DFT results

Pb4Sn4Se3Te5 (Cm), Tl substitutional on Pb (TlPb) (site 2 of 3), 12.5% Tl substitution / DFT (LDA) / theoretical gap between filled and empty levels 0.000 eV
GeSb2Se4 (R3m), neutral native Se interstitial (Se_i), 28-atom supercell / hybrid DFT (HSE06) / theoretical gap between filled and empty levels 0.148 eV